1. amorphous phase of SrTiO3, reaction Ti-O + NH3 → Ti-NH2 + H-O of one molecule with one Ti-O bond, at one 1.98 Å bond picked for a low transition state and for a low product, with the attacked Ti bonded to 5 O, and the leaving O to 3 Ti and 1 Sr at angles of 96°, 107° and 156° to the bond, with the molecule beside it, before it reacts: r2SCAN+rVV10 (remark: a learned potential made the glass; other bonds change too) leaving-group distance d(Ti–O_lg) at the attacked Ti 2.00 Å, r(Ti_attacked–N_molecule) 2.67 Å, distance between the N of the molecule and the transferred H 1.05 Å, distance between the leaving-group oxygen and the transferring hydrogen 1.64 Å